r2SCAN+rVV10 gives the reaction In-O + CH3OH → In-OCH3 + H-O of one molecule with one In-O bond in amorphous In2O3 (at one 2.24 Å bond picked for a low transition state, with the attacked In bonded to 5 O, and the leaving O to 4 In at angles of 97°, 101° and 135° to the bond, before the molecule comes) (remark: a learned potential made the glass) a Bader charge on the attacked In atom of 1.89 e and a net atomic charge of the leaving O from Bader analysis of -1.28 e.

r2SCAN+rVV10 gives the reaction In-O + HCl → In-Cl + H-O of one molecule with one In-O bond in InGaZnO4 with an amorphous structure (one representative bond (d = 2.2 Å), attacked In with 5 O neighbours, leaving O with 2 Zn and 2 In neighbours at 103°, 104°, 105° to the bond, no molecule present) (remark: a learned potential made the glass) a Bader charge on the attacked In atom of 1.90 e and a net atomic charge of the leaving O from Bader analysis of -1.26 e.